Task: estimate the DFT (r2SCAN) result for GdYCu₄ in Imm2.
Answer: bulk modulus 85 GPa